Simulation summary

- N diffusion along the Σ3 (110) twist grain boundary in bcc Mo: DFT-r2SCAN (remark: this method missed its lab check) N interstitial migration barrier along [1-12] 1.66 eV, N interstitial migration barrier along [1-1-1] 1.69 eV